Simulation summary

At the r2SCAN+rVV10 level, GdK3As2S8 (C2/c) shows a mean spins with what they induce (Gd) of 7 μB.

At the DFT (r2SCAN) level, Cu2CaGe2 (I4/mmm) shows a formation energy of -0.41 eV per atom.